Relaxed structures from a DFT study of the reaction N-H* + Ta(NMe2)5 → N-Ta(NMe2)4* + HNMe2 (first ligand exchange) on TiN(111), with a full layer of NH in the places of the next N

They can include metastable forms and reference structures, such as a clean host or a free molecule. Learned potentials proposed many of the starting structures, and made any amorphous part.

A slab (C10H42N53O12TaTi48, net moment 0.7 μB), relaxed in r2SCAN+rVV10 with the first 48 atoms held:
166
Lattice="10.3475 0 0 -5.1737 8.9612 0 0 0 30" pbc="T T F"
O 1.725 0 6
O 6.898 0 6
O -0.862 1.494 6
O 4.312 1.494 6
O 1.725 2.987 6
O 6.898 2.987 6
O -0.862 4.481 6
O 4.312 4.481 6
O -3.449 5.974 6
O 1.725 5.974 6
O -0.862 7.468 6
O 4.312 7.468 6
Ti 3.449 0 6.95
Ti 8.623 0 6.95
Ti 0.862 1.494 6.95
Ti 6.036 1.494 6.95
Ti -1.725 2.987 6.95
Ti 3.449 2.987 6.95
Ti 0.862 4.481 6.95
Ti 6.036 4.481 6.95
Ti -1.725 5.974 6.95
Ti 3.449 5.974 6.95
Ti -4.312 7.468 6.95
Ti 0.862 7.468 6.95
N 0 0 8.17
N 5.174 0 8.17
N 2.587 1.494 8.17
N 7.761 1.494 8.17
N 0 2.987 8.17
N 5.174 2.987 8.17
N -2.587 4.481 8.17
N 2.587 4.481 8.17
N 0 5.974 8.17
N 5.174 5.974 8.17
N -2.587 7.468 8.17
N 2.587 7.468 8.17
Ti 1.725 0 9.389
Ti 6.898 0 9.389
Ti -0.862 1.494 9.389
Ti 4.312 1.494 9.389
Ti 1.725 2.987 9.389
Ti 6.898 2.987 9.389
Ti -0.862 4.481 9.389
Ti 4.312 4.481 9.389
Ti -3.449 5.974 9.389
Ti 1.725 5.974 9.389
Ti -0.862 7.468 9.389
Ti 4.312 7.468 9.389
N 3.454 0.008 10.611
N 8.624 0 10.608
N 0.863 1.496 10.61
N 6.036 1.495 10.614
N 3.451 2.987 10.613
N 8.614 2.988 10.612
N 0.861 4.479 10.609
N 6.036 4.48 10.614
N -1.726 5.976 10.61
N 3.454 5.967 10.61
N -4.308 7.469 10.609
N 0.863 7.468 10.607
Ti 0 0.003 11.834
Ti 2.58 1.499 11.837
Ti 7.764 1.486 11.835
Ti -0.014 2.988 11.82
Ti 5.176 2.986 11.846
Ti -2.586 4.49 11.838
Ti 2.578 4.475 11.831
Ti 0.002 5.976 11.833
Ti 5.185 5.983 11.831
Ti -2.581 7.48 11.82
Ti 2.593 7.458 11.812
Ti 0.009 8.955 11.832
N 6.891 0.013 13.05
N -0.858 1.497 13.046
N -0.857 4.478 13.047
N 4.314 4.478 13.047
N 1.721 5.976 13.04
N -0.864 7.466 13.042
N 4.312 7.473 13.039
N -3.451 8.958 13.048
N 4.314 1.496 13.057
N 1.74 2.987 13.056
N 6.898 2.987 13.06
N 6.89 5.963 13.058
Ti 3.445 5.98 14.236
Ti 3.454 0 14.258
Ti 0.858 1.495 14.278
Ti 8.622 2.984 14.268
Ti 0.859 4.479 14.285
Ti -1.72 5.981 14.271
Ti -4.305 7.472 14.288
Ti 0.868 7.465 14.271
Ti 3.45 8.953 14.265
Ti 6.012 1.539 14.376
Ti 3.5 2.99 14.38
Ti 6.013 4.448 14.378
N 5.175 2.999 15.326
N 2.586 4.498 15.344
N -2.577 7.475 15.344
N 2.592 7.463 15.34
N 10.346 -0.001 15.356
N 2.58 1.485 15.357
N 7.774 1.486 15.36
N -0.009 2.987 15.353
N -2.573 4.488 15.36
N 0.001 5.976 15.357
N 5.157 5.988 15.351
N -0.001 8.944 15.355
H 4.974 6.046 16.348
H 10.322 0.016 16.372
H 2.563 1.399 16.368
H 7.861 1.41 16.368
H -0.045 2.992 16.366
H -2.444 4.489 16.365
H 2.64 4.57 16.354
H 0.004 5.984 16.373
H 2.601 7.436 16.354
H -2.527 7.507 16.355
H -0.046 8.853 16.364
H 5.6 3.604 17.37
H 6.551 5.867 17.476
H 1.617 2.928 17.554
H 5.973 1.311 17.669
H 4.285 1.812 17.82
H 7.713 2.837 17.931
H -4.081 7.555 17.895
H 1.539 4.63 18.032
C 5.266 1.875 18.284
C -3.771 6.577 18.302
N 5.68 3.292 18.352
C 1.584 3.609 18.416
H 2.161 7.792 18.415
H 3.927 7.679 18.54
H -2.719 6.694 18.62
C 7.113 3.32 18.71
H 7.456 4.342 18.851
H 0.643 3.408 18.957
C 2.997 7.575 19.098
H 2.56 1.308 19.21
H 5.239 1.455 19.29
N 2.728 3.431 19.287
N 5.738 6.169 19.403
H 7.253 2.774 19.643
Ta 4.253 4.771 19.603
H 0.749 6.363 19.598
N 2.864 6.242 19.661
C 2.622 2.136 19.934
H 2.968 8.35 19.882
H -4.688 8.147 20.167
C 1.566 6.132 20.301
H 1.703 2.089 20.542
C 5.901 7.124 20.492
H 3.471 1.948 20.591
H 1.405 5.128 20.691
H -3.405 7.139 20.848
H 1.482 6.846 21.134
H 6.928 4.486 21.18
H 5.253 6.877 21.334
N 4.863 4.186 21.402
C 6.216 4.143 21.927
H 2.881 3.96 22.074
H 6.493 3.125 22.237
C 3.9 3.933 22.461
H 6.311 4.788 22.812
H 4.065 2.948 22.919
H 3.985 4.684 23.259

A slab (C10H42N53O12TaTi48), relaxed in r2SCAN+rVV10 with the first 48 atoms held:
166
Lattice="10.3475 0 0 -5.1737 8.9612 0 0 0 30" pbc="T T F"
O 1.725 0 6
O 6.898 0 6
O -0.862 1.494 6
O 4.311 1.494 6
O 1.725 2.987 6
O 6.898 2.987 6
O -0.862 4.481 6
O 4.311 4.481 6
O -3.449 5.974 6
O 1.725 5.974 6
O -0.862 7.468 6
O 4.312 7.468 6
Ti 3.449 0 6.95
Ti 8.623 0 6.95
Ti 0.862 1.494 6.95
Ti 6.036 1.494 6.95
Ti -1.725 2.987 6.95
Ti 3.449 2.987 6.95
Ti 0.862 4.481 6.95
Ti 6.036 4.481 6.95
Ti -1.725 5.974 6.95
Ti 3.449 5.974 6.95
Ti -4.311 7.468 6.95
Ti 0.862 7.468 6.95
N 0 0 8.169
N 5.174 0 8.169
N 2.587 1.494 8.169
N 7.761 1.494 8.169
N 0 2.987 8.169
N 5.174 2.987 8.169
N -2.587 4.481 8.169
N 2.587 4.481 8.169
N 0 5.974 8.169
N 5.174 5.974 8.169
N -2.587 7.468 8.169
N 2.587 7.468 8.169
Ti 1.725 0 9.389
Ti 6.898 0 9.389
Ti -0.862 1.494 9.389
Ti 4.311 1.494 9.389
Ti 1.725 2.987 9.389
Ti 6.898 2.987 9.389
Ti -0.862 4.481 9.389
Ti 4.311 4.481 9.389
Ti -3.449 5.974 9.389
Ti 1.725 5.974 9.389
Ti -0.862 7.468 9.389
Ti 4.312 7.468 9.389
N 3.449 0 10.61
N 8.623 0 10.611
N 0.862 1.494 10.611
N 6.036 1.494 10.61
N -1.725 2.988 10.611
N 3.449 2.988 10.611
N 0.863 4.481 10.611
N 6.036 4.481 10.611
N -1.724 5.974 10.611
N 3.45 5.974 10.612
N -4.311 7.468 10.611
N 0.863 7.467 10.611
Ti 5.173 -0.001 11.832
Ti 2.587 1.494 11.833
Ti 7.76 1.494 11.832
Ti 0.001 2.989 11.835
Ti 5.176 2.989 11.832
Ti -2.587 4.481 11.834
Ti 2.587 4.479 11.836
Ti -0.001 5.974 11.836
Ti 5.175 5.975 11.836
Ti -2.585 7.468 11.835
Ti 2.588 7.47 11.836
Ti 5.173 8.96 11.835
N 1.725 -0.001 13.049
N 4.31 1.494 13.047
N 6.898 2.989 13.049
N 9.483 1.491 13.05
N 1.725 2.987 13.053
N -0.862 4.481 13.052
N 4.312 4.48 13.052
N -3.449 5.973 13.054
N 1.723 5.973 13.051
N -0.863 7.467 13.053
N 4.311 7.47 13.054
N 1.726 8.96 13.052
Ti 8.624 0.003 14.298
Ti 0.867 1.498 14.279
Ti 6.037 1.492 14.272
Ti -1.726 2.989 14.278
Ti 3.45 2.988 14.289
Ti 0.864 4.48 14.291
Ti 6.034 4.479 14.289
Ti -1.727 5.972 14.289
Ti 3.45 5.978 14.281
Ti -4.312 7.47 14.285
Ti 0.86 7.467 14.285
Ti -1.724 8.957 14.283
N 5.173 0.004 15.349
N -0.003 2.985 15.349
N 0.005 0.004 15.354
N 2.588 1.492 15.356
N 7.759 1.495 15.357
N 5.175 2.982 15.352
N 2.59 4.484 15.354
N 7.759 4.478 15.362
N 0.001 5.971 15.359
N 5.172 5.976 15.356
N -2.588 7.469 15.362
N 2.583 7.465 15.355
H 0.047 0.037 16.366
H 5.18 0.034 16.362
H 2.6 1.459 16.371
H 7.737 1.535 16.371
H 5.18 2.946 16.365
H -0.044 2.957 16.361
H -2.584 4.476 16.377
H 2.615 4.508 16.368
H 0.011 5.966 16.373
H 5.168 5.982 16.37
H 2.557 7.442 16.369
H -2.595 7.469 16.377
H 8.571 0.027 17.819
H 1.787 2.959 17.82
H 5.455 4.497 17.818
H -0.281 7.445 17.823
H 4.335 7.49 17.849
H 0.828 4.444 17.868
H 3.954 3.681 18.282
H 1.224 8.26 18.278
C 1.188 3.613 18.476
C 3.993 8.322 18.466
C 4.831 4.194 18.672
C 0.348 7.749 18.673
H 0.317 3.017 18.8
H 4.875 8.904 18.785
H -1.035 5.541 18.919
H 6.212 6.403 18.91
H 5.427 3.474 19.256
H -0.244 8.47 19.259
N 4.457 5.342 19.478
N 0.724 6.601 19.479
N 1.947 4.09 19.604
N 3.236 7.851 19.597
H 7.365 0.728 19.803
H 2.994 2.253 19.809
C -0.486 5.867 19.817
C 5.667 6.077 19.811
Ta 2.591 5.971 20.038
C 7.95 0.008 20.398
C 2.414 2.974 20.405
H -0.259 4.988 20.419
H 6.358 5.434 20.378
H -1.173 6.511 20.386
H 5.441 6.957 20.413
H 8.803 0.56 20.821
H 1.564 2.424 20.837
H 3.049 3.315 21.224
H 2.147 8.631 21.223
N 2.592 5.973 22.014
H 4.585 5.338 22.209
H 0.599 6.611 22.206
C 3.737 5.62 22.831
C 1.443 6.321 22.829
H 3.5 4.773 23.491
H 1.135 5.474 23.458
H 4.04 6.46 23.471
H 1.679 7.16 23.499

A slab (C10H42N53O12TaTi48), relaxed in r2SCAN+rVV10 with the first 48 atoms held:
166
Lattice="10.3475 0 0 -5.1737 8.9612 0 0 0 30" pbc="T T F"
O 1.725 0 6
O 6.898 0 6
O -0.862 1.494 6
O 4.311 1.494 6
O 1.725 2.987 6
O 6.898 2.987 6
O -0.862 4.481 6
O 4.311 4.481 6
O -3.449 5.974 6
O 1.725 5.974 6
O -0.862 7.468 6
O 4.312 7.468 6
Ti 3.449 0 6.95
Ti 8.623 0 6.95
Ti 0.862 1.494 6.95
Ti 6.036 1.494 6.95
Ti -1.725 2.987 6.95
Ti 3.449 2.987 6.95
Ti 0.862 4.481 6.95
Ti 6.036 4.481 6.95
Ti -1.725 5.974 6.95
Ti 3.449 5.974 6.95
Ti -4.311 7.468 6.95
Ti 0.862 7.468 6.95
N 0 0 8.169
N 5.174 0 8.169
N 2.587 1.494 8.169
N 7.761 1.494 8.169
N 0 2.987 8.169
N 5.174 2.987 8.169
N -2.587 4.481 8.169
N 2.587 4.481 8.169
N 0 5.974 8.169
N 5.174 5.974 8.169
N -2.587 7.468 8.169
N 2.587 7.468 8.169
Ti 1.725 0 9.389
Ti 6.898 0 9.389
Ti -0.862 1.494 9.389
Ti 4.311 1.494 9.389
Ti 1.725 2.987 9.389
Ti 6.898 2.987 9.389
Ti -0.862 4.481 9.389
Ti 4.311 4.481 9.389
Ti -3.449 5.974 9.389
Ti 1.725 5.974 9.389
Ti -0.862 7.468 9.389
Ti 4.312 7.468 9.389
N 3.45 0 10.611
N 8.623 0.001 10.61
N 0.863 1.494 10.61
N 6.036 1.494 10.611
N -1.725 2.987 10.61
N 3.45 2.987 10.611
N 0.862 4.481 10.61
N 6.036 4.48 10.611
N -1.725 5.974 10.611
N 3.449 5.975 10.611
N -4.311 7.468 10.61
N 0.862 7.468 10.611
Ti 0 0.001 11.833
Ti 5.174 0 11.835
Ti 2.588 1.495 11.835
Ti 7.76 1.493 11.834
Ti 0 2.988 11.834
Ti 5.174 2.988 11.836
Ti -2.587 4.48 11.834
Ti 2.587 4.479 11.835
Ti 0 5.976 11.834
Ti 5.174 5.975 11.834
Ti -2.585 7.469 11.834
Ti 2.587 7.471 11.834
N 1.726 0.001 13.049
N -0.864 4.481 13.049
N 1.723 5.975 13.048
N 4.311 7.47 13.05
N 6.899 -0.001 13.054
N 4.311 1.495 13.053
N 9.484 1.492 13.05
N 1.726 2.987 13.053
N 6.897 2.988 13.051
N 4.312 4.479 13.053
N -3.449 5.973 13.052
N -0.862 7.468 13.053
Ti 3.453 -0.001 14.284
Ti 8.625 0.002 14.293
Ti 0.866 1.497 14.281
Ti 6.038 1.493 14.281
Ti 3.45 2.989 14.296
Ti 8.62 2.988 14.279
Ti 0.861 4.478 14.28
Ti 6.034 4.482 14.29
Ti -1.726 5.974 14.288
Ti 3.448 5.976 14.275
Ti -4.31 7.471 14.28
Ti 0.863 7.469 14.287
N -0.004 2.986 15.347
N 0.003 5.969 15.346
N 5.171 5.981 15.343
N 0.005 0.002 15.353
N 5.174 0 15.358
N 2.587 1.492 15.36
N 7.761 1.495 15.36
N 5.175 2.986 15.36
N -2.587 4.48 15.36
N 2.586 4.486 15.357
N -2.587 7.469 15.358
N 2.587 7.464 15.36
H 0.049 0.017 16.365
H 5.163 0.017 16.373
H 2.592 1.467 16.375
H 7.754 1.508 16.376
H -0.044 2.979 16.359
H 5.198 2.961 16.373
H 2.56 4.523 16.371
H 7.76 4.471 16.376
H 0.03 5.962 16.359
H 5.137 6.008 16.354
H 2.6 7.44 16.374
H -2.588 7.472 16.373
H 1.545 3.086 17.746
H 3.716 8.755 17.821
H 4.309 4.298 17.915
H 5.821 5.218 18
H 0.941 7.552 17.996
H -0.559 6.608 18.072
H 0.531 4.441 18.272
H 4.743 7.39 18.298
C 1.109 3.588 18.624
C 5.103 4.623 18.589
C 0.161 7.192 18.669
C 4.164 8.231 18.679
H 5.658 3.732 18.93
H 3.37 2.346 19.019
H -0.4 8.063 19.049
H 7.08 0.492 19.145
H 0.422 2.865 19.092
H 4.854 8.944 19.159
N 2.146 4.003 19.549
N 3.141 7.783 19.603
N 4.573 5.378 19.697
N 0.715 6.405 19.744
C 2.943 2.84 19.906
H -1.004 5.166 19.915
H 6.308 6.591 19.879
C 2.348 8.933 20.009
Ta 2.647 5.884 20.156
H 2.314 2.093 20.413
H 8.157 0.704 20.529
C -0.356 5.816 20.525
C 5.657 5.937 20.481
H 3.762 3.113 20.571
H 1.54 8.638 20.678
H 6.296 5.139 20.889
H -1.001 6.599 20.953
H 0.037 5.218 21.349
H 5.277 6.524 21.319
N 2.663 5.851 22.135
H 2.112 3.829 22.296
H 3.222 7.864 22.357
C 2.368 4.676 22.932
C 2.967 6.999 22.967
H 3.231 4.393 23.552
H 1.523 4.862 23.609
H 3.817 6.787 23.631
H 2.11 7.265 23.603

A slab (C10H42N53O12TaTi48), relaxed in r2SCAN+rVV10 with the first 48 atoms held:
166
Lattice="10.3475 0 0 -5.1737 8.9612 0 0 0 30" pbc="T T F"
O 1.725 0 6
O 6.898 0 6
O -0.862 1.494 6
O 4.311 1.494 6
O 1.725 2.987 6
O 6.898 2.987 6
O -0.862 4.481 6
O 4.311 4.481 6
O -3.449 5.974 6
O 1.725 5.974 6
O -0.862 7.468 6
O 4.312 7.468 6
Ti 3.449 0 6.95
Ti 8.623 0 6.95
Ti 0.862 1.494 6.95
Ti 6.036 1.494 6.95
Ti -1.725 2.987 6.95
Ti 3.449 2.987 6.95
Ti 0.862 4.481 6.95
Ti 6.036 4.481 6.95
Ti -1.725 5.974 6.95
Ti 3.449 5.974 6.95
Ti -4.311 7.468 6.95
Ti 0.862 7.468 6.95
N 0 0 8.169
N 5.174 0 8.169
N 2.587 1.494 8.169
N 7.761 1.494 8.169
N 0 2.987 8.169
N 5.174 2.987 8.169
N -2.587 4.481 8.169
N 2.587 4.481 8.169
N 0 5.974 8.169
N 5.174 5.974 8.169
N -2.587 7.468 8.169
N 2.587 7.468 8.169
Ti 1.725 0 9.389
Ti 6.898 0 9.389
Ti -0.862 1.494 9.389
Ti 4.311 1.494 9.389
Ti 1.725 2.987 9.389
Ti 6.898 2.987 9.389
Ti -0.862 4.481 9.389
Ti 4.311 4.481 9.389
Ti -3.449 5.974 9.389
Ti 1.725 5.974 9.389
Ti -0.862 7.468 9.389
Ti 4.312 7.468 9.389
N 3.45 0 10.61
N 8.623 0 10.612
N 0.862 1.494 10.61
N 6.036 1.493 10.61
N -1.724 2.987 10.61
N 3.449 2.988 10.61
N 0.863 4.482 10.61
N 6.036 4.481 10.611
N -1.724 5.975 10.611
N 3.449 5.975 10.612
N -4.312 7.468 10.611
N 0.863 7.468 10.612
Ti 0.001 0.002 11.836
Ti 5.173 0.002 11.835
Ti 2.588 1.492 11.83
Ti 7.76 1.495 11.834
Ti -0.001 2.987 11.833
Ti 5.174 2.987 11.83
Ti -2.587 4.483 11.831
Ti 2.586 4.482 11.836
Ti 0.001 5.974 11.837
Ti 5.175 5.974 11.835
Ti -2.586 7.468 11.832
Ti 2.586 7.467 11.842
N 4.311 1.492 13.049
N 1.723 2.986 13.048
N 6.897 2.988 13.048
N 1.725 -0.001 13.051
N 6.898 0 13.054
N -0.862 1.494 13.052
N -0.863 4.481 13.05
N 4.311 4.482 13.05
N -3.449 5.974 13.051
N 1.725 5.975 13.058
N -0.862 7.468 13.052
N 4.311 7.467 13.055
Ti 8.626 0.007 14.291
Ti 0.865 1.501 14.285
Ti 6.035 1.489 14.282
Ti -1.719 2.993 14.278
Ti 3.454 2.982 14.272
Ti 0.865 4.487 14.285
Ti 6.037 4.475 14.283
Ti -1.73 5.974 14.282
Ti 3.448 5.974 14.297
Ti 0.862 7.469 14.294
Ti 6.033 7.467 14.285
Ti -1.73 8.96 14.282
N 7.76 1.499 15.347
N 2.59 4.473 15.349
N 0.001 0.003 15.354
N 5.171 0 15.358
N 2.587 1.495 15.357
N 0.002 2.99 15.359
N 5.174 2.985 15.357
N 7.76 4.479 15.358
N -0.004 5.974 15.358
N 5.173 5.97 15.354
N -2.589 7.467 15.357
N 2.59 7.473 15.362
H 0.049 0.012 16.366
H 2.596 1.497 16.372
H 7.731 1.571 16.356
H 0.007 3.01 16.374
H 5.17 2.975 16.372
H 2.599 4.382 16.358
H 7.757 4.479 16.373
H 5.181 5.945 16.367
H -0.036 5.97 16.371
H -2.585 7.457 16.371
H 2.612 7.52 16.376
H -0.042 8.954 16.372
H 1.951 5.868 17.481
H 9.18 1.271 17.743
H 6.732 0.596 17.824
H 4.877 7.5 17.903
H 4.033 4.662 18.076
H 6.19 6.369 18.282
H -3.85 8.11 18.293
C 5.747 7.344 18.545
C 1.762 5.928 18.561
H 1.115 6.79 18.74
C 9.163 1.278 18.843
H 1.195 5.025 18.842
C 6.833 0.71 18.914
C 3.802 4.851 19.138
H -0.187 1.014 19.195
H 6.61 1.759 19.16
H 8.942 2.306 19.163
N 3.006 6.048 19.3
H 6.083 0.081 19.393
N 8.169 0.352 19.363
H 3.272 3.959 19.51
H 4.743 4.935 19.682
N 5.383 7.415 19.947
Ta 3.415 7.69 20.424
H -3.408 6.096 20.484
H -3.007 7.808 20.646
C -3.823 7.077 20.766
H 1.391 5.271 21.079
H -0.143 6.164 21.179
N 1.611 7.339 21.311
H 0.101 0.829 21.482
C 0.89 6.111 21.557
H 6.247 7.04 21.817
H -0.04 8.567 21.776
H 6.715 0.4 21.904
C 1.01 8.423 22.071
N 4.096 8.23 22.257
C -0.143 0.359 22.436
H 0.82 5.9 22.635
H 0.802 0.032 22.897
H -0.57 1.131 23.094
H 1.018 8.219 23.152
H 3.079 6.788 23.386
C 3.84 7.56 23.51
H 4.747 7.079 23.91
H 3.493 8.267 24.279

A slab (C10H42N53O12TaTi48), relaxed in r2SCAN+rVV10 with the first 48 atoms held:
166
Lattice="10.3475 0 0 -5.1737 8.9612 0 0 0 30" pbc="T T F"
O 1.725 0 6
O 6.898 0 6
O -0.862 1.494 6
O 4.312 1.494 6
O 1.725 2.987 6
O 6.898 2.987 6
O -0.862 4.481 6
O 4.312 4.481 6
O -3.449 5.974 6
O 1.725 5.974 6
O -0.862 7.468 6
O 4.312 7.468 6
Ti 3.449 0 6.95
Ti 8.623 0 6.95
Ti 0.862 1.494 6.95
Ti 6.036 1.494 6.95
Ti -1.725 2.987 6.95
Ti 3.449 2.987 6.95
Ti 0.862 4.481 6.95
Ti 6.036 4.481 6.95
Ti -1.725 5.974 6.95
Ti 3.449 5.974 6.95
Ti -4.312 7.468 6.95
Ti 0.862 7.468 6.95
N 0 0 8.17
N 5.174 0 8.17
N 2.587 1.494 8.17
N 7.761 1.494 8.17
N 0 2.987 8.17
N 5.174 2.987 8.17
N -2.587 4.481 8.17
N 2.587 4.481 8.17
N 0 5.974 8.17
N 5.174 5.974 8.17
N -2.587 7.468 8.17
N 2.587 7.468 8.17
Ti 1.725 0 9.389
Ti 6.898 0 9.389
Ti -0.862 1.494 9.389
Ti 4.312 1.494 9.389
Ti 1.725 2.987 9.389
Ti 6.898 2.987 9.389
Ti -0.862 4.481 9.389
Ti 4.312 4.481 9.389
Ti -3.449 5.974 9.389
Ti 1.725 5.974 9.389
Ti -0.862 7.468 9.389
Ti 4.312 7.468 9.389
N 3.449 0.001 10.611
N 8.624 0 10.611
N 0.862 1.494 10.611
N 6.036 1.494 10.612
N -1.724 2.988 10.611
N 3.45 2.987 10.611
N 0.864 4.481 10.613
N 6.036 4.481 10.609
N -1.724 5.974 10.61
N 3.449 5.975 10.613
N -4.312 7.468 10.611
N 0.863 7.468 10.61
Ti 0.001 0.001 11.836
Ti 5.175 0.001 11.832
Ti 2.587 1.493 11.836
Ti 7.762 1.493 11.834
Ti 0.001 2.988 11.836
Ti 5.175 2.991 11.834
Ti -2.587 4.482 11.831
Ti 2.588 4.48 11.838
Ti 0.002 5.973 11.833
Ti 5.176 5.972 11.835
Ti -2.588 7.47 11.832
Ti 2.586 7.471 11.836
N 4.311 1.494 13.049
N 6.898 2.989 13.05
N -0.86 4.48 13.048
N -0.862 7.469 13.046
N 1.724 0.001 13.054
N 6.899 0 13.053
N -0.861 1.493 13.053
N 1.724 2.987 13.055
N 4.314 4.48 13.055
N 1.724 5.973 13.053
N 6.896 5.973 13.051
N 4.311 7.468 13.051
Ti 8.622 0.005 14.29
Ti 0.865 1.497 14.291
Ti 6.036 1.488 14.277
Ti -1.723 2.99 14.278
Ti 3.452 2.987 14.285
Ti 0.863 4.483 14.296
Ti 6.035 4.48 14.299
Ti -1.727 5.973 14.266
Ti 3.451 5.976 14.282
Ti -4.31 7.472 14.284
Ti 0.864 7.467 14.287
Ti -1.727 8.959 14.283
N -0.006 5.977 15.349
N -2.581 7.464 15.346
N 10.344 0 15.359
N 2.589 1.493 15.36
N 7.76 1.498 15.35
N -0.001 2.99 15.362
N 5.175 2.982 15.356
N -2.585 4.482 15.356
N 2.59 4.481 15.356
N 5.174 5.98 15.357
N 2.589 7.465 15.355
N -0.002 8.96 15.357
H 5.142 0.009 16.371
H 2.596 1.496 16.376
H 7.753 1.547 16.362
H 5.187 2.934 16.369
H -0.009 2.985 16.378
H -2.542 4.479 16.37
H 2.619 4.478 16.37
H -0.053 6.005 16.361
H 5.174 6.015 16.371
H -2.551 7.432 16.358
H 2.592 7.438 16.369
H 5.149 8.95 16.374
H 1.191 5.11 17.731
H -3.725 8.417 17.736
H 8.533 0.078 17.868
H 4.433 4.468 17.88
H 6.198 4.57 17.913
H 1.595 8.937 17.902
H -3.78 6.74 18.296
H 1.229 6.784 18.298
C 7.661 0.19 18.514
C 5.305 4.363 18.527
C 1.251 5.747 18.625
C -3.799 7.776 18.627
H 0.18 1.128 18.695
H 2.438 3.433 18.718
H 7.584 1.249 18.815
H 5.381 3.308 18.84
H 0.344 5.547 19.217
H -2.895 7.969 19.228
N 2.451 5.453 19.39
N 5.343 8.074 19.382
C 0.154 0.547 19.632
C 2.465 4.021 19.651
N 5.217 5.247 19.665
N 2.577 8.279 19.66
H -3.024 5.314 19.941
H 0.472 8.208 19.939
Ta 3.897 6.765 20.013
H 1.046 0.841 20.205
H 9.616 0.844 20.191
H 1.573 3.733 20.226
H 3.35 3.728 20.212
C 6.398 5.1 20.497
C 1.397 8.431 20.492
H 6.485 0.506 20.854
H 6.481 4.067 20.868
H 6.358 5.772 21.356
H 1.439 7.767 21.357
N 3.899 6.768 21.985
H 3.062 4.85 22.171
H 4.736 8.686 22.159
C 3.424 5.666 22.796
C 4.371 7.876 22.789
H 4.227 5.276 23.438
H 5.192 7.562 23.449
H 3.567 8.271 23.425
H 2.601 5.984 23.451

A slab (C8H35N52O12TaTi48), relaxed in r2SCAN+rVV10 with the first 48 atoms held:
156
Lattice="10.3475 0 0 -5.1737 8.9612 0 0 0 30" pbc="T T F"
O 1.725 0 6
O 6.898 0 6
O -0.862 1.494 6
O 4.311 1.494 6
O 1.725 2.987 6
O 6.898 2.987 6
O -0.862 4.481 6
O 4.311 4.481 6
O -3.449 5.974 6
O 1.725 5.974 6
O -0.862 7.468 6
O 4.312 7.468 6
Ti 3.449 0 6.95
Ti 8.623 0 6.95
Ti 0.862 1.494 6.95
Ti 6.036 1.494 6.95
Ti -1.725 2.987 6.95
Ti 3.449 2.987 6.95
Ti 0.862 4.481 6.95
Ti 6.036 4.481 6.95
Ti -1.725 5.974 6.95
Ti 3.449 5.974 6.95
Ti -4.311 7.468 6.95
Ti 0.862 7.468 6.95
N 0 0 8.169
N 5.174 0 8.169
N 2.587 1.494 8.169
N 7.761 1.494 8.169
N 0 2.987 8.169
N 5.174 2.987 8.169
N -2.587 4.481 8.169
N 2.587 4.481 8.169
N 0 5.974 8.169
N 5.174 5.974 8.169
N -2.587 7.468 8.169
N 2.587 7.468 8.169
Ti 1.725 0 9.389
Ti 6.898 0 9.389
Ti -0.862 1.494 9.389
Ti 4.311 1.494 9.389
Ti 1.725 2.987 9.389
Ti 6.898 2.987 9.389
Ti -0.862 4.481 9.389
Ti 4.311 4.481 9.389
Ti -3.449 5.974 9.389
Ti 1.725 5.974 9.389
Ti -0.862 7.468 9.389
Ti 4.312 7.468 9.389
N 3.453 0.002 10.607
N 0.86 1.492 10.611
N 6.037 1.496 10.612
N 3.448 2.991 10.612
N 8.623 2.983 10.613
N 0.861 4.478 10.61
N 6.035 4.483 10.608
N -1.721 5.974 10.608
N 3.446 5.976 10.612
N -4.311 7.469 10.609
N 0.867 7.468 10.611
N 3.447 8.959 10.612
Ti 5.176 0.002 11.831
Ti 10.334 0.003 11.835
Ti 2.592 1.492 11.825
Ti 7.768 1.481 11.842
Ti -0.001 2.983 11.841
Ti 5.178 2.992 11.825
Ti -2.588 4.485 11.823
Ti 2.581 4.492 11.844
Ti 0.01 5.975 11.834
Ti 5.172 5.974 11.831
Ti -2.584 7.473 11.815
Ti 2.588 7.468 11.847
N 1.732 0 13.038
N 4.309 1.492 13.046
N 1.722 2.985 13.048
N 6.893 2.991 13.046
N -0.863 4.477 13.044
N 6.899 5.969 13.037
N -0.853 7.472 13.043
N 9.476 1.477 13.07
N 4.309 4.491 13.054
N 1.729 5.982 13.066
N 4.3 7.472 13.056
N 1.734 8.957 13.062
Ti -4.302 7.456 14.236
Ti 0.86 1.492 14.283
Ti 6.021 1.486 14.269
Ti 3.441 2.987 14.273
Ti 8.616 2.985 14.282
Ti 0.861 4.49 14.278
Ti 6.018 4.494 14.315
Ti -1.725 5.969 14.258
Ti 3.449 5.981 14.302
Ti 0.878 7.466 14.284
Ti -1.707 8.954 14.308
Ti 3.452 8.955 14.35
N 5.163 0.004 15.329
N 0 2.991 15.337
N 5.17 2.988 15.345
N -2.586 4.48 15.349
N 2.588 4.47 15.34
N -0.014 5.979 15.335
N 5.191 5.978 15.323
N -2.584 7.464 15.335
N -5.149 8.943 15.349
N 2.58 1.491 15.352
N 7.739 1.503 15.352
N 2.594 7.47 15.589
H 0.017 3.021 16.349
H -0.144 6.124 16.329
H 5.028 6.21 16.317
H -2.611 7.441 16.349
H -4.975 8.782 16.334
H 0.206 8.812 16.326
H 2.604 1.481 16.367
H 7.61 1.553 16.356
H 5.167 2.969 16.359
H 2.654 4.449 16.351
H -2.591 4.507 16.365
H 9.57 1.339 16.996
H 0.781 4.725 17.107
Ta 2.62 7.51 17.546
H 5.599 4.818 17.836
H 4.842 1.267 17.871
H 3.854 4.59 18.023
H -3.759 6.875 18.046
H -1.329 8.167 17.97
C 9.346 1.346 18.056
H 6.583 1.486 18.12
N 4.491 6.61 18.063
N 0.767 8.429 18.077
C 1.064 4.728 18.154
H -0.413 6.677 18.24
H 8.81 2.284 18.288
C 4.699 5.195 18.348
H -4.689 8.36 18.311
N 8.552 0.202 18.437
C 5.727 0.873 18.397
H 1.606 3.787 18.36
N 1.882 5.87 18.485
C 5.686 7.294 18.523
C -0.448 7.737 18.475
H -0.053 1.392 18.618
H 0.147 4.691 18.765
H 4.853 5.02 19.424
H 5.539 1.017 19.474
H 5.836 7.172 19.61
H -0.637 7.834 19.558
C 8.352 0.231 19.877
C 2.125 5.863 19.919
H 8.078 1.243 20.203
H 2.956 6.515 20.189
H 2.369 8.529 20.185
H 2.387 4.852 20.258
H 4.093 8.908 20.419
H 1.233 6.179 20.482
